When rhombohedral Cu1 Li1 O4 W1 (R-3, no. 148) is calculated with r²SCAN+U, the total magnetic moment per atom is 0.00 μB/atom.